DFT results

Formula, Case, Theory, Result
first intermediate on the reaction profile for Zr-O bond breaking in water with HF as the etchant (ZrO2 represented by the Zr(OH)3-OZr(OH)3 cluster), "no further explicit waters, etchant at 1 mol/L, a path on which the metal first binds the new group; at this point: with the bond whole and a new group other than water on the metal", ωB97M-V/SMD//B3LYP-D4, Zr-O Wiberg bond order (bond to the leaving group) 0.85; intrinsic atomic orbital charge on the central Zr 1.82 e; intrinsic atomic orbital charge on the leaving O -0.84 e; Zr-F Wiberg bond order (new bond) 0.67
"first intermediate in the wet H2O2 etch of ZrO2, cleaving the Zr-O bond of the cluster model ZrF3-OZr(OH)3 in aqueous solution with the O-O bond of H2O2 retained", "3 further explicit waters, etchant at 1 mol/L, a path on which the metal first binds the new group; at this point: with the bond whole and a new group other than water on the metal", ωB97M-V/SMD//B3LYP-D4, Zr-O Wiberg bond order (bond to the leaving group) 0.47
transition state 2 for aqueous-phase rupture of the Zr–O bond by HF plus H3O⁺ in a Zr(OH)3-OZr(OH)3 cluster representing ZrO2, "3 further explicit waters, etchant at 1 mol/L, its parts already together, a path on which the metal first binds the new group; at this point: 2 H transfers", ωB97M-V/SMD//B3LYP-D4, Zr-O Wiberg bond order (bond to the leaving group) 0.85; intrinsic atomic orbital charge on the central Zr 1.77 e; intrinsic atomic orbital charge on the leaving O -0.84 e
"third first-order saddle point for F⁻-induced rupture of the Zr-O bond in a Zr(OH)3-OZr(OH)3 cluster representing ZrO2, in aqueous solution", "2 further explicit waters, etchant at 1 mol/L, a path on which the metal first binds the new group; at this point: Zr-O breaks", ωB97M-V/SMD//B3LYP-D4, Zr-O Wiberg bond order (bond to the leaving group) 0.05; intrinsic atomic orbital charge on the central Zr 1.78 e; intrinsic atomic orbital charge on the leaving O -0.89 e